Simulation summary

According to transition-state theory on HSE06-D3(BJ)//r²SCAN+rVV10, the reaction O-H* + Hf(NMe2)4 → O-Hf(NMe2)3* + HNMe2 (Hf(NMe2)4 = tetrakis(dimethylamido)hafnium) at a full inhibitor layer of butyltrihydroxysilane (bound by Si(nBu)(OH)3 + OH* → SiC4H11O3* + H2O; 4.2 per nm²) on amorphous HfO₂ with 6.7 OH per 100 Å² of surface (A = 1.19 nm², P = 10 Pa) (remark: not checked against measurements; from a constrained structure, not a true saddle; one patch of a glass that a learned potential made; other bonds change too; the reference layer relaxed to a lower form; with estimated vibrations) has a log10(k/s⁻¹) from the adsorbed state at 250 °C of -46.0.
At the transition-state theory on optB88-vdW//r²SCAN+rVV10 level, the reaction MoO2(acac)2 → C10H13MoO6* + H* (by C-H scission; MoO2(acac)2 = bis(acetylacetonato)dioxomolybdenum) at a full inhibitor layer of acetic acid (bound by AcOH → C2H3O2* + ½ H2; 7.4 per nm²), less one molecule per cell, on pristine W(110) (A = 1.48 nm², P = 10 Pa) (remark: not checked against measurements; with estimated vibrations) shows a log10(k/s⁻¹) from the adsorbed state at 250 °C of -6.3.
At the transition-state theory on rev-vdW-DF2//r²SCAN+rVV10 level, the reaction Hf(NMe2)4 → C8H23HfN4* + H* (by C-H scission; Hf(NMe2)4 = tetrakis(dimethylamido)hafnium) at a full inhibitor layer of p-toluidine (bound by toluidine → C7H8N* + ½ H2; 1.9 per nm²) on bare Ru(0001) (1.57 nm² cell, gas at 10 Pa) (remark: not checked against measurements; an unconfirmed saddle; with estimated vibrations) shows a log10(k/s⁻¹) from the adsorbed state at 250 °C of -4.0.
At the transition-state theory on optB88-vdW//r²SCAN+rVV10 level, the reaction O-H* + Ir(MeCp)(chd) → O-Ir(MeCp)(chd·H)* (Ir(MeCp)(chd) = (1,3-cyclohexadiene)(methylcyclopentadienyl)iridium) on amorphous SiO₂ with 4.1 OH per 100 Å² of surface (A = 1.45 nm², P = 10 Pa) (remark: r2SCAN+rVV10 missed its lab check on sticking probabilities; one patch of a glass that a learned potential made; the saddle may be that of another motion; the slab has a lower form; with estimated vibrations) shows a log10(k/s⁻¹) from the adsorbed state at 250 °C of 4.9.
According to transition-state theory on optB88-vdW//r²SCAN+rVV10, the reaction HfCl4 → HfCl3* + Cl* at a full inhibitor layer of hexafluoroacetylacetone (enol) (bound by Hhfac → C5HO2F6* + ½ H2; 2.7 per nm²) on pristine Cu(111) (A = 1.48 nm², P = 10 Pa) (remark: not checked against measurements; from a constrained structure, not a true saddle; the inhibitors move aside, over an unknown barrier; the top may be a constrained point on the way into the layer; with estimated vibrations) has a log10(k/s⁻¹) from the adsorbed state at 250 °C of 3.4.
According to transition-state theory on rev-vdW-DF2//r²SCAN+rVV10, the reaction Ru(cymene)(chd) → Ru(chd)* + cymene* (Ru(cymene)(chd) = (1,3-cyclohexadiene)(p-cymene)ruthenium) at a full inhibitor layer of bis(dimethylamino)dimethylsilane (bound by SiMe2(NMe2)2 → SiC4H12N* + C2H6N*; 1.1 per nm²) on bare TiN(100) (1.78 nm² cell, gas at 10 Pa) (remark: not checked against measurements; from a constrained structure, not a true saddle; its electronic state is in doubt; with estimated vibrations) has a log10(k/s⁻¹) from the adsorbed state at 250 °C of -37.6.
According to transition-state theory on optB88-vdW//r²SCAN+rVV10, the reaction Si-H* + Ru(tmm)(CO)3 → Si-Ru(CO)3(tmm·H)* (Ru(tmm)(CO)3 = tricarbonyl(trimethylenemethane)ruthenium) on Si(100)-2×1 fully covered by H–Si–Si–OH dimers with the same orientation along the row (A = 1.18 nm², P = 10 Pa) (remark: r2SCAN+rVV10 missed its lab check on sticking probabilities; from a constrained structure, not a true saddle; with estimated vibrations) has a log10(k/s⁻¹) from the adsorbed state at 250 °C of -2.9.
At the transition-state theory on rev-vdW-DF2//r²SCAN+rVV10 level, the reaction Ru(tmm)(CO)3 → C7H5O3Ru* + H* (by C-H scission; Ru(tmm)(CO)3 = tricarbonyl(trimethylenemethane)ruthenium) at a full inhibitor layer of acetic acid (bound by AcOH → C2H3O2* + ½ H2; 7.2 per nm²) on pristine Pt(111) (A = 1.67 nm², P = 10 Pa) (remark: not checked against measurements; a structure isn't fully relaxed; an inhibitor lifts off the surface, over an unknown barrier; from a constrained structure, not a true saddle; includes a rearrangement of the surface; other bonds change too; the inhibitors move aside, over an unknown barrier; with estimated vibrations) shows a log10(k/s⁻¹) from the adsorbed state at 250 °C of -24.6.